DFT results

AlN (wurtzite, doping 1E+16 cm⁻³, layer thickness 6 µm)
functional: VASP (mBJ)
BV: 3920 V
log₁₀ tunnelling current density at breakdown: -9.57 A/cm²
field giving 10⁴ impact ionizations per electron per centimeter: 6.76 MV/cm

17 µm thick 3C-BN layer doped at 2 × 10¹⁵ cm⁻³
functional: Quantum ESPRESSO (PBE)
BV: 5470 V
field giving 10⁴ impact ionizations per electron per centimeter: 7.22 MV/cm
hole ionization threshold: 6.37 eV

1.4 µm InP region doped to a level of 1.5 × 10¹⁶ per cm³
functional: VASP (mBJ)
BV: 63.3 V
log₁₀ tunnelling current density at breakdown: -15.6 A/cm²
impact ionisation threshold for electrons: 3.29 eV
electron drift speed at breakdown: 0.545 10⁷ cm/s
field required for a hole-initiated impact ionization coefficient of 10⁴/cm: 0.437 MV/cm

1.4 µm Ga2AsP film with a doping density of 1 × 10^15 cm^-3
functional: VASP (PBE)
BV: 47.7 V
log₁₀ tunnelling current density at breakdown: -9.78 A/cm²
impact ionisation threshold for electrons: 2.55 eV
electron drift speed at breakdown: 0.629 10⁷ cm/s
field required for a hole-initiated impact ionization coefficient of 10⁴/cm: 0.343 MV/cm

1.15 µm AlGaAsP film with a doping density of 1 × 10^15 cm^-3
functional: VASP (mBJ)
BV: 62.2 V
impact ionisation threshold for electrons: 3.33 eV
electron drift speed at breakdown: 0.588 10⁷ cm/s

1 µm GaAs film with a doping density of 2 × 10^15 cm^-3
functional: diode avalanche simulation with ionisation coefficients from HSE06-matched PBE bands and PBE phonons
BV: 30.7 V

6-µm-thick 3C-SiC drift layer with a doping concentration of 1 × 10¹⁶ cm⁻³
functional: VASP (PBE)
BV: 374 V
peak electric field at breakdown: 1.15 MV/cm
field giving 10⁴ impact ionizations per electron per centimeter: 1.08 MV/cm
electron drift speed at breakdown: 1.44 10⁷ cm/s

20 µm thick 3C-AlGa3N4 layer doped at 9 × 10¹⁵ cm⁻³
functional: VASP (mBJ)
BV: 2690 V
peak electric field at breakdown: 3.10 MV/cm
log₁₀ tunnelling current density at breakdown: -14.1 A/cm²
field giving 10⁴ impact ionizations per electron per centimeter: 3.87 MV/cm

10 µm of 3C-Al2GaInN4, doped to 1e16 cm⁻³
functional: Quantum ESPRESSO (PBE)
BV: 1190 V
log₁₀ tunnelling current density at breakdown: -0.421 A/cm²
hole ionization threshold: 2.64 eV

10 um, 5E16/cm3 doped 2H-C drift region
functional: VASP (PBE)
BV: 777 V
field giving 10⁴ impact ionizations per electron per centimeter: 7.47 MV/cm
electron drift speed at breakdown: 1.44 10⁷ cm/s
hole ionization threshold: 6.47 eV

40-micrometre-thick layer of 4H GaN containing 2 × 10¹⁵ dopant atoms per cubic centimetre
functional: VASP (PBE)
BV: 4400 V
log₁₀ tunnelling current density at breakdown: -1.04 A/cm²
electron drift speed at breakdown: 1.04 10⁷ cm/s
hole ionization threshold: 2.98 eV

1.5 µm AlSb film with a doping density of 1 × 10^15 cm^-3
functional: VASP (PBE)
BV: 39.0 V
electron drift speed at breakdown: 0.608 10⁷ cm/s
field required for a hole-initiated impact ionization coefficient of 10⁴/cm: 0.304 MV/cm

5 µm of 3C-AlGaN2, doped to 1.8e16 cm⁻³
functional: Quantum ESPRESSO (PBE)
BV: 849 V
peak electric field at breakdown: 2.63 MV/cm
log₁₀ tunnelling current density at breakdown: -5.58 A/cm²
hole ionization threshold: 3.75 eV

1 µm AlGaAs2 film with a doping density of 1 × 10^15 cm^-3
functional: VASP (mBJ)
BV: 41.8 V
field required for a hole-initiated impact ionization coefficient of 10⁴/cm: 0.456 MV/cm

1.15 µm of GeSi, doped to 1e15 cm⁻³
functional: VASP (PBE)
BV: 25.4 V
electron drift speed at breakdown: 0.841 10⁷ cm/s
field required for a hole-initiated impact ionization coefficient of 10⁴/cm: 0.227 MV/cm

1 µm Al2In2As3Sb film with a doping density of 1 × 10^15 cm^-3
functional: VASP (PBE)
BV: 20.9 V
log₁₀ tunnelling current density at breakdown: 5.80 A/cm²
electron drift speed at breakdown: 0.527 10⁷ cm/s
field required for a hole-initiated impact ionization coefficient of 10⁴/cm: 0.245 MV/cm

1.1 µm Al3InP4 film with a doping density of 1 × 10^15 cm^-3
functional: VASP (PBE)
BV: 66.7 V
impact ionisation threshold for electrons: 2.89 eV
electron drift speed at breakdown: 0.686 10⁷ cm/s

20-µm-thick wurtzite BP drift layer doped at 2×10¹⁵ cm⁻³
functional: PBE bands corrected to HSE06 with PBE electron-phonon scattering, in energy-diffusion and device equations
BV: 933 V
peak electric field at breakdown: 0.867 MV/cm

1.38 µm (GeSi)(Si) film with a doping density of 2 × 10^15 cm^-3
functional: VASP (mBJ)
BV: 43.6 V
electron drift speed at breakdown: 0.813 10⁷ cm/s
field required for a hole-initiated impact ionization coefficient of 10⁴/cm: 0.367 MV/cm

40 µm of 3C-GaN, doped to 2e15 cm⁻³
functional: VASP (PBE)
BV: 1930 V
log₁₀ tunnelling current density at breakdown: -6.47 A/cm²
electron drift speed at breakdown: 1.31 10⁷ cm/s
hole ionization threshold: 2.93 eV

20 µm of 4H-B4AsP3, doped to 7e15 cm⁻³
functional: VASP (PBE)
BV: 523 V
peak electric field at breakdown: 1.16 MV/cm
field giving 10⁴ impact ionizations per electron per centimeter: 1.38 MV/cm

1.5 µm Ga4AsP3 film with a doping density of 1 × 10^15 cm^-3
functional: VASP (mBJ)
BV: 73.8 V
impact ionisation threshold for electrons: 3.42 eV
electron drift speed at breakdown: 0.624 10⁷ cm/s